DFT results

At the HSE06 level, B_Hf in monoclinic hafnia [#14] (net spin 1 μB at charge 0 and 0 μB at charge -1) (remark: it has rearranged away from the named sites; such energies were too low in their lab check) shows a vertical emission energy if radiative (electron capture at charge 0) of 3.34 eV. At the HISS level, P_O in sapphire (aluminum oxide) (net spin 0 μB at charge +7 and 1 μB at charge +6) (remark: it has rearranged away from the named sites; one charge is never the lowest (negative U); the same atoms are lower as another defect; an unsure charge correction; such values missed their lab check) shows a vertical emission energy if radiative (electron capture at charge +7) of 3.56 eV, a vertical photoionization energy (electron release from charge +6) of 7.30 eV, a vertical emission energy if radiative (hole capture at charge +6) of 2.15 eV and a vertical photoionization energy (hole release from charge +7) of 5.88 eV. According to HISS, Se_O in low quartz (silicon dioxide) (net spin 2 μB at charge +2 and 1 μB at charge +1, in a metastable form at charge +1) (remark: the spin is unsure; such values missed their lab check) has a vertical emission energy if radiative (electron capture at charge +2) of 5.59 eV, a vertical photoionization energy (electron release from charge +1) of 7.79 eV, a vertical emission energy if radiative (hole capture at charge +1) of 1.18 eV and a vertical photoionization energy (hole release from charge +2) of 3.38 eV. At the HISS level, a vacancy of In in bixbyite In2O3 [Ia-3] (on the In site with 6 O neighbours at a mean 2.19 Å, net spin 3 μB at charge +2 and 2 μB at charge +1) (remark: the same atoms are lower as another defect; the spin is unsure; such values missed their lab check) shows a vertical emission energy if radiative (electron capture at charge +2) of 1.18 eV.